Calculated properties

When the gas-phase ion-pair formation e⁻ + Ru(allyl)Br(CO)3 → RuBr(CO)3⁻ + allyl⁺ + e⁻ is calculated with B2GP-PLYP-D3(BJ)//ωB97X-D3(BJ) (remark: not checked against measurements), the thermochemical threshold energy at 0 K is 7.60 eV. When the reaction SiMe3(NMe2) → SiMe3* + NMe2* (dissociative adsorption) on bare amorphous HfO2 (1.19 nm² cell) is calculated with HSE06-D3(BJ)//r2SCAN+rVV10 (remark: not checked against measurements; one patch of a glass that a learned potential made), the adsorption energy before reaction (negative if bound) is -1.85 eV, the reaction energy (from the separated reactants to the product) is -2.56 eV and the reaction energy (from the separated reactants to the product, at the best site found) is -2.87 eV. When the vacancy-Si pair (Va<sub>Ga</sub>–Si<sub>Ga</sub>) in hexagonal GaN (charge 0, spin 1, about C1 symmetry, nucleus: Ga with 4 N at 1.93 to 1.95 Å, 3.89 Å from the atom with the most spin) is calculated with r2SCAN on HSE06 geometries (remark: the ground state is unsure; the isotropic part lacks core polarization; in a test radical the isotropic part was over 25% off the all-electron value), the isotropic ⁶⁹Ga hyperfine coupling a is -49.6 MHz and the axial ⁶⁹Ga hyperfine coupling b (A∥ = a + 2b) is 1.66 MHz. When a surface Si atom (bonded to 3 Si, and to Mo of the adsorbate; 0.1 Å below the adsorbate-free surface's top heavy atom) beside the adsorbed product of the step Si-H* + MoO2Cl2 → Si-MoO2Cl* + HCl on H/Si(100)-(2×1) (1 ML, one H per dimer atom) (coverage 0.85 per nm²) is calculated with r2SCAN ΔSCF on r2SCAN+rVV10 geometries (remark: its lab check passed, but had no case like this; the product may have lower forms), the core-level Si 2p3/2 binding energy (from the vacuum level of the adsorbate-free surface, calibrated to one measured line) is 103.92 eV, the core-level Si 2p3/2 binding-energy shift (relative to the substrate's own line) is 0.07 eV, the initial-state part of the Si 2p3/2 shift (relative to the substrate's own line) is 0.01 eV and the final-state (screening) part of the Si 2p3/2 shift (relative to the substrate's own line) is 0.06 eV. We ran B2GP-PLYP-D3(BJ)//ωB97X-D3(BJ) on the gas-phase dissociation ZnCl2(thf) → ZnCl2 + THF (thf: tetrahydrofuran) (remark: not checked against measurements) and found that its bond dissociation energy at 0 K is 0.84 eV. We ran HSE06 on r2SCAN geometries on a Zn atom (bonded to 5 O; to 4 O without the defect; 3.97 Å from the defect) at an O vacancy holding two H (charge +2; as one H on metal and a hydroxyl; the missing O was bonded to 3 In and 1 Ga; nearest metals Ga at 1.7 Å, In at 2.3 Å, In at 2.6 Å, In at 2.9 Å and In at 3.3 Å) in amorphous In-Ga-Zn-O (In:Ga:Zn = 3:1:1) (remark: such values missed their lab check; a learned potential made the glass) and found that its quadrupole coupling C_Q of ⁶⁷Zn is -12.0 MHz. We ran HSE06 hybrid DFT on a Ge dangling bond (backed by three Si) with added H near the interface of SiO2 on relaxed Si0.75Ge0.25(001) (0.6 Å into the Si0.75Ge0.25 from interface 2) (remark: one site in one model; a lower structure may be missing; this method missed its lab check) and found that its passivation reaction energy (negative if exothermic) exchanging atoms with H2 molecules (Fermi level at mid-gap of Si0.75Ge0.25) is -0.88 eV. We ran transition-state theory on r2SCAN+rVV10 on the reaction Ru(EtCp)2 → C14H17Ru* + H* (by C-H scission, on the surface's metal atoms; Ru(EtCp)2 = bis(ethylcyclopentadienyl)ruthenium) on TiN(100) (clean surface) (1.16 nm² cell, gas at 10 Pa) (remark: this method missed its lab check on sticking probabilities; crowded by its periodic images) and found that its log10 of the reverse rate constant in s⁻¹ (250 °C) is 3.9 and its log10 of the reaction probability per collision (250 °C) is -7.1. When (CF<sub>3</sub>CO)<sub>2</sub>O(g) dissociating to CF<sub>3</sub>C(O)OCO(g) and CF<sub>3</sub>(g) (parent molecule: trifluoroacetic anhydride) is calculated with r2SCAN-D4//ωB97X-D3(BJ) (remark: not checked against measurements), the bond dissociation energy at 0 K is 3.48 eV. When adjacent Se vacancies in the same plane of free-standing monolayer 1T-ZrSe<sub>2</sub> is calculated with rev-vdW-DF2 (remark: a shallow level, mostly set by the cell's size; depends on the cell's size; such values missed their lab check), the transition level above valence band (+1/0) is 0.29 eV, the transition level below conduction band (+1/0) is 0.17 eV and the transition level relative to the vacuum level (+1/0) is -5.47 eV. We ran r2SCAN meta-GGA on an O atom (neighbours Ga at 1.84 Å (which has 3 O), Ga at 1.89 Å (4 O), In at 2.19 Å (5 O); 2.79 Å from the defect) at an O vacancy (charge +1; the missing O was bonded to 1 In, 1 Ga and 2 Zn; nearest metals Ga at 1.8 Å, In at 2.1 Å, Zn at 2.3 Å, Zn at 2.5 Å and In at 3.6 Å) in amorphous InGaZnO4 (cooled at 270 K/ps) (remark: a learned potential made the glass; this form is never the stable one in HSE06) and found that its net s spin on the atom (in its PAW sphere) is 0.007 electrons and its net p spin on the atom (in its PAW sphere) is 0.043 electrons. We ran ωB97M-V//ωB97X-D3(BJ) on the gas-phase dissociation MgI(NH2)⁺ → Mg(NH2) + I⁺ (remark: not checked against measurements) and found that its dissociation energy at 0 K is 5.02 eV. When N-substituted NiSi<sub>2</sub>(111) (Si-terminated, one Si → N, site depth 1.4 Å) (N relaxes off the site) is calculated with BEEF-vdW on rescaled rev-vdW-DF2 geometries (remark: the same calculation in rev-vdW-DF2 missed its lab check on pure metals; metastable, as a structure with a displaced host atom lies lower), the substitution energy (N taken from gaseous NH3 minus 3/2 H2, Si returned to solid Si) is 3.00 eV and the segregation energy (from the like site 4.6 Å deep, negative if this site is favored) is 0.03 eV. We ran r2SCAN + Boltzmann transport on CsCl-type RhAl(110) roughened by a half-monolayer strip of its own atoms between two straight steps (steps about 12.6 Å apart, 75 Å² surface cell) (remark: this method missed its lab check on pure metals) and found that its diffuseness 1 - p of electron scattering (share of drift momentum lost, 0 if specular) is 0.349, its added resistivity times thickness per surface of a thick film (averaged over current directions) is 9.88 μΩ cm nm, its added resistivity times thickness per surface of a thick film (current along [001], parallel to the steps) is 11.07 μΩ cm nm and its added resistivity times thickness per surface of a thick film (current along [1-10], across the steps) is 8.71 μΩ cm nm. We ran r2SCAN on r2SCAN+rVV10 geometries on W in place of Zr at the 180° domain wall on (010) in polar orthorhombic (Pca21) ZrO2 (with the tetragonal pattern reversed and the polar layers in register, which is locally Pbca, charge +2, defect at (0, 0, 0) of the non-polar parent's cell, one defect per 54 Å² of wall, wall moving with oxygen crossing the cation plane) (remark: not checked against measurements) and found that its barrier for the same area of wall without the defect is 0.688 eV. When the gas-phase dissociation AsH2(NHMe) → AsH(NHMe) + H is calculated with ωB97M-V//ωB97X-D3(BJ) (remark: not checked against measurements), the bond dissociation energy at 0 K is 2.87 eV.